Calculations on LiPb2Se6 in I4/mcm, #140 with r2SCAN+rVV10 yield a density of 6.64 g/cm³, a cohesive energy of 3.14 eV/atom and a states at Fermi level of 0.464 per eV per atom.